monoclinic Ba$_3$Au$_4$Zn$_7$ in C2/m
functional: DFT-r2SCAN
density of electronic states at ε$_F$: 0.44 per eV per atom

Ti5Si2As2 in Cmce
functional: DFT-r2SCAN
ħω_p (intraband, unscreened): 1.92 eV
minimum unscreened plasma energy over polarizations: 1.58 eV
position of the lowest plasmon resonance: 19.36 eV
solar absorptance α$_s$ (opaque): 47 %
luminous transmittance of a 10 nm thick film: 32 %
spectral width of the hyperbolic regime: 0.00 eV

tetragonal Y$_2$Hf$_2$O$_5$Se$_2$ in I4/mmm
functional: DFT-r2SCAN
effective mass of electrons in the (001) plane: 0.49 mₑ
electron m* (∥ c): 48 mₑ

tetragonal ZnIn$_2$SnAs$_4$ in I-42m
functional: r2SCAN+rVV10
stiffness coefficient c$_{11}$: 88.7 GPa
stiffness coefficient c$_{12}$: 48.4 GPa
stiffness coefficient c$_{13}$: 48.6 GPa
stiffness coefficient c$_{33}$: 90.8 GPa
stiffness coefficient c$_{44}$: 42.3 GPa
stiffness coefficient c$_{66}$: 42.0 GPa

cubic Cs$_2$KTmF$_6$ in Fm-3m
functional: DFT-r2SCAN
remark: 4f levels left out
ΔE$_{hull}$: 0.0 meV atom⁻¹
density: 4.76 g cm⁻³

tetragonal LiYCoF$_6$ in P4$_2$nm
functional: r2SCAN+U
valence-band separation E$_{v1}$ − E$_{v2}$ within the VBM spin channel: 0.00 eV
magnitude of the VBM offset between spin channels: 0.87 eV

rhombohedral BaAu$_6$Sn$_8$ in R-3
functional: DFT-r2SCAN
Sn 5p orbital occupancy per atom: 2.6
centroid of the occupied Sn 5p PDOS (E$_F$ = 0): -3.07 eV

Nb4WRh in P2/m
functional: DFT-r2SCAN
total DOS at the Fermi energy calculated with SOC: 0.74 per eV per atom
cohesive energy per atom with spin-orbit coupling (SOC): 6.56 eV atom⁻¹